First-principles data

W-Pd-Zn compound WPd₉Zn₂ (space group #123), Ni_Pd center (site 2 of 4), 1-in-36 replacement / DFT (r2SCAN) / a 3.866 Å / lattice parameter c 11.72 Å / ⟨d_NN⟩ (dopant site, 12-fold coordination) 2.694 Å / volumetric strain based on volume per atom -0.468 %
Cd₅ZnTe₆ (cadmium zinc telluride) (space group #146), Se_Te center (site 3 of 4), 1-in-12 replacement / B3LYP / computed occupied-unoccupied gap 1.841 eV
La6GeTe5 (space group C2/m), Br substituting for Te (site 3 of 3), 1 in 15 / r2SCAN+SOC (remark: doubtful: it includes the strain energy of another functional's geometry) / substitutional energy 0.4 eV
NaGaBr₄ (sodium gallium bromide) (space group #62), S_Br center (site 1 of 3), 1-in-16 replacement / r2SCAN+D3(BJ)-ATM / total magnetization of the cell 1 μB / maximum atom-resolved spin moment 0.594 μB
La-Rh-Al compound LaRhAl₅ (space group #123), Hg_Al center (3-fold site), 1-in-20 replacement / DFT (r2SCAN) (remark: doubtful) / substitutional energy 0.8 eV
Ge₄Sn₃Si₃C₆ (space group #8) / DFT (PBEsol) / E_form 0.5 eV atom⁻¹
Zr₃TiB₂ (zirconium titanium boride) (space group #8) / HISS / computed energy band gap 0.0 eV
CuSn2 (space group Pnma), (001) surface, 11.7 Å film / hybrid DFT (HSE06) / computed energy band gap 0.0 eV